[GGA-PBEsol] Ru₃Rh₂Al₅ (P4/mmm), -2% biaxial strain in the (100) plane: volume per atom = 12.9 Å³/atom
[PBE+U] CdFeNiO4 (Cmcm): volume per atom = 12.9 Å³/atom